| Compound | System | Functional | Remark | Result |
|---|---|---|---|---|
| H_i in a-In₂O₃ | 28 sampled sites that can trap electrons, Fermi level at the conduction band minimum | r2SCAN | a learned potential made the glass | fraction of sites where charge state +1 has the lowest formation energy 100 % |
| H_O (one H on an O site) in amorphous InGaZnO₄ | 47 sampled sites that can trap electrons, Fermi level at the conduction band minimum | HISS | a learned potential made the glass; not checked against measurements | fraction of sites where charge state +1 has the lowest formation energy 98 %; fraction of sites where charge state -1 has the lowest formation energy 2 % |
| interstitial H in amorphous In-Zn oxide (In:Zn = 2:1) | 32 sampled sites that can trap electrons, Fermi level at the conduction band minimum | HSE06 | a learned potential made the glass | fraction of sites where charge state +1 has the lowest formation energy 100 % |
| single H trapped at an O vacancy in amorphous In–Ga–O with an In:Ga cation ratio of 1:2 | 24 sampled sites that can trap electrons, Fermi level at the conduction band minimum | HISS | a learned potential made the glass; not checked against measurements | fraction of sites where charge state +1 has the lowest formation energy 71 %; fraction of sites where charge state -1 has the lowest formation energy 29 % |